Simulation summary

A Sc–B defect pair (ScMg–BMg) in rock-salt magnesium oxide (charge -1, spin 1/2, about Cs symmetry, nucleus: Mg with 6 O at 2.01 to 2.40 Å and 1 B at 2.33 Å, 2.33 Å from the atom with the most spin, mean of 2 alike) was studied in DD-PBE0 on HSE06 geometries, where its ²⁵Mg quadrupolar coupling constant CQ equals -2.53 MHz and its ∫(ρ↑ − ρ↓) dV over the atom's Voronoi cell equals 0.022 electrons.
A Sn–Mg defect pair (SnGa–MgGa) in β-gallium oxide (charge +1, spin 1/2, on the Ga site with 6 O at a mean 2.00 Å and the Ga site with 6 O at a mean 2.00 Å, about C1 symmetry, nucleus: Mg with 6 O at 1.98 to 2.12 Å, part of the defect, 2.12 Å from the atom with the most spin) was studied in hybrid DFT (HSE06), where its ²⁵Mg quadrupolar coupling constant CQ equals 7.79 MHz, its nuclear quadrupole coupling asymmetry η equals 0.69, its ∫(ρ↑ − ρ↓) dV over the atom's Voronoi cell equals -0.004 electrons, its s-orbital spin population in the atom's PAW sphere equals -0.001 electrons and its p-projected spin magnetization within the atom's PAW sphere equals -0.001 electrons.
A N–Mg defect pair (NB–MgB) in hexagonal boron nitride (at the measured lattice, charge +2, spin 1/2, about C1 symmetry, nucleus: Mg with 4 N at 1.94 to 2.11 Å, part of the defect, 1.97 Å from the atom with the most spin) was studied in r2SCAN on HSE06 geometries, where its ²⁵Mg quadrupolar coupling constant CQ equals -13.8 MHz and its ∫(ρ↑ − ρ↓) dV over the atom's Voronoi cell equals 0.001 electrons.
A Sn–Mg defect pair (SnHf–MgHf) in monoclinic hafnium oxide (#14) (charge -1, spin 1/2, about C1 symmetry, nucleus: Mg with 6 O at 2.01 to 2.25 Å, part of the defect, 2.17 Å from the atom with the most spin) was studied in DD-PBE0 on HSE06 geometries (remark: this charge is never the stable one), where its ²⁵Mg quadrupolar coupling constant CQ equals 4.87 MHz and its ∫(ρ↑ − ρ↓) dV over the atom's Voronoi cell equals -0.004 electrons.